First-principles data

compound, space group, system, method, remark, electron effective mass m* [m_e], experimental value
hexagonal OSrTeZn, "P6₃mc, #186", -, r2SCAN+D4, -, 0.22, -
rhombohedral H₂S₂SeTh₂, "R3̄m, #166", "freestanding sheet, 1L", r2SCAN+D3(BJ), -, 0.69, -
trigonal IO₆PbSc, "P312, #149", -, DFT-LDA, -, 0.62, -
monoclinic Pb₅S₃SeSnTe₂, "Cm, #8", -, MGGAC, doubtful, 0.24, -
monoclinic Hf₃S₅Se₅Zr₂, "Cm, #8", -, DFT-LDA, doubtful, 0.51, -
tetragonal Fe₂Nb₄NiPtSn₄, "I4̄, #82", -, r2SCAN+rVV10, -, 0.82, -
monoclinic S₄ScTl₅, "C2/m, #12", "freestanding sheet, 1L", r2SCAN+rVV10, -, 0.27, -
monoclinic BiSSbSe₂, "Pm, #6", -, DFT-LDA, doubtful: the gap is so narrow that the bands may be inverted, 0.17, -
trigonal F₆InMoZn, "P312, #149", -, DFT-LDA, -, 0.97, -
hexagonal CuKTe, "P6̄m2, #187", -, HLE16, -, 0.20, -
monoclinic InS₆Sb₃, "P2₁/m, #11", "freestanding sheet, 2-layer slab", rVV10, "doubtful: the cells may differ in a second way, such as a distortion that only some of them made, so their differences needn't come from the stated change", 0.39, -
In7GaSe5S3, Pm, "sheet, 2 layers", r2SCAN+D3(BJ), -, 0.20, -
orthorhombic Rb₃Se₃TaTe, "Cmc2₁, #36", -, DFT-LDA, -, 0.97, -
SrCa5HfO8, Immm, -, DFT-LDA, -, 0.67, -
beta-As₂Te₃, "R3̄m, #166", -, HISS+SOC, -, 0.08, As2Te3 (C2/m): electron mass 0.36 m_e (300 K)
monoclinic H₂LiN, "C2/c, #15", "freestanding sheet, 3-layer slab", MVS, -, 0.58, -